First-principles data

harmonic transition-state theory on rev-vdW-DF2 predicts that the NH₂ + O → NH + OH reaction with all species adsorbed on Ru(0001) (remark: this method missed its lab check on barriers) has a log10(k_f/s⁻¹) at 200 °C, per site at unit coverages of 0.6, a log10(k_f/s⁻¹) at 300 °C, per site at unit coverages of 2.8, a log10(k_f/s⁻¹) at 400 °C, per site at unit coverages of 4.4 and a log10 of the reverse rate constant in s⁻¹ at 300 °C, per site at unit coverages of 2.6. RPBE + Boltzmann transport gives B₃Ru₂ (P6₃/mmc, #194) (remark: the same calculation in r2SCAN missed its lab check) a λ_a at 295 K, electron mean free path from (ρλ)_a/ρ_ph,a of 29.0 nm, an EMFP at 295 K, ∥ c (ρλ product / phonon-limited resistivity) of 21.7 nm, a current-weighted electron mean free path along the a axis at 295 K of 32.0 nm and an electron mean free path along [001], weighted by contribution to the current, at 295 K of 23.9 nm. r2SCAN gives N on O's site in amorphous In-Zn oxide (In:Zn = 1:1) (at an O site originally bonded to Zn at 1.96 Å, In at 2.02 Å, In at 2.14 Å, Fermi level at the conduction band minimum, against ½N2 and ½O2) (remark: a learned potential made the glass; not checked against measurements, and a related check on crystals missed; a single hole may be bound too weakly; one site in one model) a defect formation energy, q = 0 of 4.50 eV. r2SCAN+rVV10 gives a 4-layer MoS₂ vdW stack with AbA/BcB/CaC/AcA interlayer registry (sites lettered from the bottom, anions in capitals) (remark: not checked against measurements) a change in average atomic-site electrostatic potential from layer 1 to layer 2 (numbered from the bottom up) of -47.1 mV, a Δn_e transferred upwards from layer 1 to layer 2 of 1.69 ×10¹² cm⁻², a change in average atomic-site electrostatic potential from layer 2 to layer 3 (numbered from the bottom up) of -56.5 mV, a Δn_e transferred upwards from layer 2 to layer 3 of 1.77 ×10¹² cm⁻², a change in average atomic-site electrostatic potential from layer 3 to layer 4 (numbered from the bottom up) of -8.5 mV and a Δn_e transferred upwards from layer 3 to layer 4 of 0.05 ×10¹² cm⁻². r2SCAN+rVV10 gives the reaction Mg* + 2 F* + NH3(g) → Mg vacancy + MgF2(NH3)(g) at a top Mg atom (originally bonded to 5 F) on MgF₂(110) (1.58 nm² cell) (remark: not checked against measurements) an overall reaction energy per removed atom of 4.93 eV. HSE06 on r2SCAN geometries predicts that an O atom (bonded to 1 In, 1 Ga and 1 Zn; 2.43 Å from the defect) at interstitial H (charge -1; as a hydroxyl; nearest metals Zn at 2.3 Å, Zn at 2.5 Å, In at 2.5 Å, In at 2.8 Å and Ga at 3.0 Å) in amorphous In-Ga-Zn oxide (In:Ga:Zn = 3:1:1) (remark: such values missed their lab check; a learned potential made the glass; metals trap two of the electrons, and in HSE06 such forms are almost never as stable as charge +1; includes a lasting rearrangement of the glass) has a C_Q (e²qQ/h) of ¹⁷O of -3.86 MHz. DD-r2SCAN gives v_Hf in ferroelectric orthorhombic HfO₂ (in its lowest form at each charge) (remark: not checked against measurements) a lowest principal value of the elastic dipole tensor for q = -2, E_F = E_VBM (positive = expansive) of -2.0 eV, an intermediate principal value of the elastic dipole tensor (positive = expansive) for charge state -2, Fermi level at the VBM of 8.5 eV and a P_1 in the -2 charge state for E_F = E_v (elastic dipole principal values ordered P_1 ≥ P_2 ≥ P_3, positive for dilatation of the crystal) of 18.7 eV. transition-state theory with Eckart tunneling on PW6B95-D3(BJ)//ωB97X-D3(BJ) gives the gas-phase oxidative addition MoCp2 + SiH4 → MoH(SiH3)Cp2 (remark: the same calculation in ωB97M-V missed its lab check on rates; spin-contaminated; needs a change of spin, so may be far slower; may be far slower at low pressure) a log10 of the singlet-channel high-pressure limiting rate coefficient in cm³ molecule⁻¹ s⁻¹ at 100 °C of -17.3, a log10 of the singlet-channel high-pressure limiting rate coefficient in cm³ molecule⁻¹ s⁻¹ at 200 °C of -16.4, a log10 of the singlet-channel high-pressure limiting rate coefficient in cm³ molecule⁻¹ s⁻¹ at 300 °C of -15.7 and a log10 of the singlet-channel high-pressure limiting rate coefficient in cm³ molecule⁻¹ s⁻¹ at 400 °C of -15.3. ωB97M-V//ωB97X-D3(BJ) predicts that the gas-phase dissociative electron attachment e⁻ + Ru(Me-amd)2(CO)2 → Ru(Me-amd)(CO)2⁻ + Me-amd (Me-amd: N,N'-dimethylacetamidinato) (remark: not checked against measurements) has a thermochemical threshold E_th(0 K) of 1.56 eV. r2SCAN-D4//ωB97X-D3(BJ) predicts that gaseous SiClBr2I (name: dibromochloroiodosilane) (remark: this method's mean absolute error is over its lab check's limit) has an IP_vert of 9.59 eV. r2SCAN gives a Zn atom (neighbours O at 1.94, 1.95, 2.03 and 2.09 Å; nearest metal Zn at 2.67 Å) in amorphous InGaZnO4 (cooled at 3 K/ps) (defect-free, quenched sample 4) (remark: not checked against measurements; a learned potential made the glass) a Zn 1s BE shift (initial state only) vs. mean Zn BE of the defect-free film of 0.31 eV. scalar-relativistic Hartree-Fock gives the Mg–Lu pair (neutral atoms, isolated) (lowest electronic state found, relative to the separate atoms) (remark: not checked against measurements) a pair potential V(r) at r = 0.25 Å of 8129.4 eV, a pair potential V(r) at r = 0.3 Å of 5181.4 eV, a pair potential V(r) at r = 0.35 Å of 3429.7 eV, a pair potential V(r) at r = 0.4 Å of 2370.0 eV, a pair potential V(r) at r = 0.45 Å of 1692.7 eV and a pair potential V(r) at r = 0.5 Å of 1232.7 eV. r2SCAN gives cleavage through a sheet of interstitial H in the (10-10) plane of Si3N4 (P63/m) (β-Si3N4-type structure, 9.06 H per nm² or 2 per primitive cell of the plane, neutral cell, cut between atomic planes 1.24 Å apart, with Si outermost on both sides) a decohesion energy without relaxation at a separation of 0.25 Å beyond the equilibrium interplanar spacing of 0.353 J/m², a decohesion energy without relaxation at a separation of 0.45 Å beyond the equilibrium interplanar spacing of 0.874 J/m², a decohesion energy without relaxation at a separation of 0.5 Å beyond the equilibrium interplanar spacing of 1.013 J/m², a decohesion energy without relaxation at a separation of 0.65 Å beyond the equilibrium interplanar spacing of 1.427 J/m², a decohesion energy without relaxation at a separation of 0.9 Å beyond the equilibrium interplanar spacing of 2.067 J/m² and a decohesion energy without relaxation at a separation of 1.4 Å beyond the equilibrium interplanar spacing of 2.703 J/m². r2SCAN-D4//ωB97X-D3(BJ) predicts that gaseous IrOCl4 (name: tetrachlorooxoiridium) (remark: not checked against measurements; lacks the spin-orbit correction) has an IP_vert of 9.98 eV. r2SCAN+rVV10//rev-vdW-DF2 gives the surface reaction CCHCHCHCC_ads → CCCHCHCC_ads + H_ads on single-crystal Mo(111) (remark: the same calculation in rev-vdW-DF2 missed its lab check) an E_a from the adsorbed reactant of 0.61 eV. RPBE//r2SCAN+rVV10 gives the reaction CH3* + H* → CH4(g) (recombinative desorption) at the two atoms of the upper terrace's last dimer (Ge-CH3 and Ge-H) on otherwise H-passivated Si(001)-2×1 surface with rebonded SB steps (4.73 nm² cell) (remark: not checked against measurements) a reaction energy with products at infinite separation of 0.52 eV, a reaction energy with products still adsorbed of 0.62 eV and a ΔE_des of the gaseous product of -0.10 eV. ωB97M-V//r2SCAN+rVV10 gives an inhibitor layer of trimethoxy(propyl)silane (bound by Si(nPr)(OMe)3 → SiC5H13O2* + CH3O*) on amorphous MoO₃ with an OH density of 4.1 nm⁻², as a model of native Mo oxide (1.46 nm² cell) (remark: r2SCAN+rVV10 missed its lab check on layers' densities and losses; one patch of a glass that a learned potential made; the reference surface relaxed to a lower form) a ΔE_rxn per added molecule, 0 → 0.7 nm⁻² of -0.96 eV. ωB97M-V/SMD//B3LYP-D4 predicts that Si-O scission by HO₂⁻(aq) (no O-O scission in the anion, SiO₂ modeled as the cluster Si(OH)₃-OSiH₃) (3 further explicit waters, etchant at 1 mol/L, associative path) (remark: this method missed its lab check) has an electronic energy of the reactant complex relative to the isolated reactants of -82.6 kJ/mol, an electronic energy of the first saddle point (Si–O bond formation) measured from the separated reactants of -52.3 kJ/mol, an E_el(adduct intermediate) − E_el(separated reactants) of -73.0 kJ/mol, a ΔE(TS2, Si–O cleavage) relative to separated reactants of -23.8 kJ/mol and a ΔE_elec of the product complex vs. separated reactants of -61.3 kJ/mol. ωB97M-V//PBE0-D3(BJ) predicts that the gas-phase reaction MoEt5 → MoHEt4 + C2H4 (remark: not checked against measurements) has a ΔH‡ (298 K), one step of 92.0 kJ/mol, a ΔG‡ (298 K, 1 bar), one step of 93 kJ/mol, a ΔG‡ (500 K, 1 bar), one step of 94 kJ/mol and a ΔG‡ (700 K, 1 bar), one step of 95 kJ/mol. r2SCAN ΔSCF on HSE06 geometries predicts that an O atom (bonded to 3 Al at 1.80 to 1.98 Å; 4.7 Å from the defect's centre; 1.2 Å into the amorphous Al2O3 from the interface) at an O vacancy (charge +2; 2.0 Å into the amorphous Al2O3 from the interface) in a stack of amorphous Al2O3 on amorphous InGaZnO4 (remark: atoms' shifts narrowly missed their lab check; one small model of the interface; includes a wider rearrangement of the stack; not converged with the cell's size) has an O 1s core-level shift relative to the same atom in the defect-free structure of 1.29 eV. r2SCAN predicts that a Zn atom (bonded to 5 O; 3.02 Å from the defect) at interstitial H (charge +1; as a hydroxyl; nearest metals In at 2.5 Å, In at 2.7 Å, In at 2.7 Å, Zn at 2.8 Å and Zn at 3.0 Å) in amorphous In-Ga-Zn oxide (In:Ga:Zn = 5:1:6) (remark: such values missed their lab check; a learned potential made the glass) has a nuclear quadrupole coupling constant C_Q of ⁶⁷Zn of -21.9 MHz and a η_Q of 0.33. PBEsol on HSE06 geometries gives Fe_Ti in anatase O₂Ti (charge -1, spin 5/2, about D2d symmetry, nucleus: Ti with 6 O at 1.90 to 2.00 Å, 3.03 Å from the atom with the most spin, mean of 4 alike) (remark: not checked against measurements) a ⁴⁷Ti QCC of -4.51 MHz. r2SCAN gives a Ga atom (bonded to 5 O; 2.92 Å from the defect) at interstitial H (charge -1; as H on metal; nearest metals Zn at 1.7 Å, Ga at 1.9 Å, Zn at 2.6 Å, Ga at 2.9 Å and In at 3.0 Å) in a-In–Ga–Zn–O with cation ratio In:Ga:Zn = 1:2:1 (remark: not checked against measurements; a learned potential made the glass; usually not the lowest form at this charge; includes a lasting rearrangement of the glass; without the cell's charged background, about 0.2 eV higher per unit of positive charge; with the core hole its sign may differ) a Ga 1s BE shift (initial state only) vs. mean Ga BE of the defect-free film of -0.26 eV and an initial-state contribution to the Ga 1s binding energy shift, referenced to the same atom with no defect present of -0.22 eV. r2SCAN predicts that a nearest-neighbor Si_C–Hᵢ pair in C (Fd-3m, #227) (charge +1, C1 symmetry, local vibrational mode: the highest of 2, an asymmetric C-H-C stretch) has a kinetic energy distribution (KED) fraction for the H atom in the defect of 0.97 and an angle of the mode eigenvector to a ⟨111⟩ axis at the defect's hydrogen atom of 1 deg. ωB97X-D3(BJ) predicts that the gas-phase reaction Hf(CH3)2Cp2 + SiH(OSiH3)3 → HfH(CH3)2Cp + Si(OSiH3)3(cyclo[CHCHCHCHCH]) (second reactant: a molecular model of a hydride; surface modeled: silica) has an interatomic distance R(Hf-H) of the newly created bond in the first product of 1.88 Å, a Mayer bond order of the new Hf-H bond in the first product of 0.96, a first product's Hirshfeld charge on hafnium of 0.61 e, a newly formed Si–C bond distance in product 2 of 1.87 Å, a BO_Mayer(Si–C) of the new bond in product 2 of 0.98 and a Hirshfeld partial charge on Si at the reaction center of the second product of 0.56 e. B2GP-PLYP-D3(BJ)//ωB97X-D3(BJ) predicts that dissociative electron capture by gaseous AlF₂Br to give AlFBr⁻ and atomic fluorine (remark: not checked against measurements) has a thermochemical threshold E_th(0 K) of 4.34 eV. r2SCAN gives a Zn atom (bonded to 4 O; 3.94 Å from the defect) at interstitial H (charge -1; as a hydroxyl; nearest metals Ga at 2.5 Å, Zn at 2.8 Å, In at 2.9 Å, Ga at 3.0 Å and Zn at 3.3 Å) in amorphous In-Ga-Zn oxide (In:Ga:Zn = 1:1:2) (remark: not checked against measurements; a learned potential made the glass; metals trap two of the electrons, and in HSE06 such forms are almost never as stable as charge +1; includes a lasting rearrangement of the glass; without the cell's charged background, about 0.2 eV higher per unit of positive charge; with the core hole its sign may differ) a Zn 1s BE shift (initial state only) vs. mean Zn BE of the defect-free film of 0.30 eV and an initial-state contribution to the Zn 1s binding energy shift, referenced to the same atom with no defect present of 0.07 eV. scalar-relativistic r2SCAN gives the S–Ag pair (neutral atoms, isolated) (lowest electronic state found, positive if the Ag end is positive) a dipole moment function μ(R) at R = 0.25 Å of -0.97 D, a dipole moment function μ(R) at R = 0.3 Å of 0.10 D, a dipole moment function μ(R) at R = 0.35 Å of -1.52 D, a dipole moment function μ(R) at R = 0.4 Å of -2.10 D, a dipole moment function μ(R) at R = 0.45 Å of -1.77 D and a dipole moment function μ(R) at R = 0.5 Å of -1.10 D. CCSD(T)//ωB97X-D3(BJ) gives MoF₄Cl → MoF₃Cl + F (gas phase) (remark: not checked against measurements; some of this molecule's thresholds have a large triples correction) a BDE(0 K) of 3.89 eV. r2SCAN+rVV10 gives a rearranged form of hydroxylated hexagonal La2O3(0001), with OH, after adsorbing 5.0 HCl per nm² (1.20 nm² cell) (remark: a rebuilt layer, which a real surface needn't reach) a surface-modification-induced change in vacuum level relative to the electrostatic potential at the slab center of 3.08 eV. r2SCAN-D4//PBE0-D3(BJ) predicts that the gas-phase reaction BCl2(NMe2) → BCl(NMe2) + Cl (remark: not checked against measurements) has a reaction enthalpy for bond cleavage at 298 K of 485.9 kJ/mol. HSE06 gives Nb_Zr in monoclinic O₂Zr (in its lowest form at each charge) (remark: the supercell may bias an open shell's anisotropy; not checked against measurements) a change in defect formation energy at -1.5% volumetric strain under hydrostatic deformation, charge state -1, Fermi level at the VBM of 29 meV, a change in defect formation energy at +1.5% volumetric strain under hydrostatic deformation, charge state -1, Fermi level at the VBM of -7 meV, an E_form(ε_biax = -2%) − E_form(ε_biax = 0), (001) plane, q = -1, E_F = E_V of 125 meV, an E_form(ε_biax = +2%) − E_form(ε_biax = 0), (001) plane, q = -1, E_F = E_V of -95 meV, a formation energy relative to the unstrained crystal at -1% strain under [100] uniaxial stress, charge -1, Fermi energy at the valence band edge of 48 meV and a formation energy relative to the unstrained crystal at +1% strain under [100] uniaxial stress, charge -1, Fermi energy at the valence band edge of -46 meV.